DFT results

With PBEsol, we obtain for ZnSnSi2O6(001) surface in C2/c, no. 15 (d_slab = 5.1 Å) a surface energy σ of 0.62 J m-2. With PBE, we obtain for MoWN(110) surface in P2/m, no. 10 (d_slab = 7.4 Å) a surface energy σ of 2.25 J m-2. With r2SCAN, we obtain for the (001) facet of NiAl (nickel monoaluminide) in Pmmn, no. 59 (d_slab = 10.2 Å) (remark: doubtful: it includes the strain energy of another functional's geometry) a surface energy σ of 1.36 J m-2. With PBEsol, we obtain for CdPdO3(010) surface in Cc, no. 9 (d_slab = 21.3 Å) a surface energy σ of 0.52 J m-2. Calculations on hexagonal chromium disilicide(0001) surface (d_slab = 6.4 Å) with PBEsol (remark: doubtful: it includes the strain energy of another functional's geometry) yield a surface energy σ of 2.31 J m-2. With LDA, we obtain for ordered W0.5Mo0.5N(10-10) surface in P-3m1, no. 164 (d_slab = 4.9 Å) (remark: doubtful: it includes the strain energy of another functional's geometry) a surface energy σ of 2.37 J m-2. With PBE, we obtain for In2CS(11-20) surface in R3m, no. 160 (d_slab = 7.6 Å) (remark: doubtful: it includes the strain energy of another functional's geometry) a surface energy σ of 0.73 J m-2. Calculations on the (001) surface of rock-salt YSb in Fm-3m (15.3 Å film) with revPBE (remark: doubtful: it includes the strain energy of another functional's geometry) yield a surface energy σ of 0.48 J m-2. With PET-OMAD-S (machine-learned potential), we obtain for ordered Cd0.8Zn0.2S0.4Se0.6(100) surface in Imm2, no. 44 (d_slab = 4.2 Å) a surface energy σ of 0.31 J m-2. Calculations on cubic zinc sulfide(110) surface (d_slab = 11.4 Å) with PET-MAD-S 1.6 (machine-learned potential) yield a surface energy σ of 0.54 J m-2. Calculations on ordered InTe0.5Se0.5(110) surface in P4/mmm, no. 123 (d_slab = 15.3 Å) with r2SCAN yield a surface energy σ of 0.23 J m-2. Calculations on hcp magnesium(0001) surface in P6_3/mmc, no. 194 (d_slab = 10.3 Å) with PBEsol yield a surface energy σ of 0.59 J m-2. In experiments on Mg (P63/mmc), the mean surface energy is 0.79 J/m². Calculations on ordered Ga0.5Al0.5Sb(11-20) surface in R3m, no. 160 (d_slab = 4.3 Å) with PBEsol yield a surface energy σ of 0.51 J m-2. With LDA, we obtain for the (100) facet of CsAlBr4 (cesium tetrabromoaluminate) in Pnma, no. 62 (d_slab = 12.6 Å) (remark: doubtful: it includes the strain energy of another functional's geometry) a surface energy σ of 0.11 J m-2. Calculations on the (11-20) facet of InGaZnO4 (IGZO) in R3m, no. 160 (d_slab = 8.3 Å) with LDA (remark: doubtful: it includes the strain energy of another functional's geometry) yield a surface energy σ of 1.31 J m-2. With PBEsol, we obtain for the (10-10) surface of ScIn2Al3N6 in P31m (14.8 Å film) a surface energy σ of 1.49 J m-2.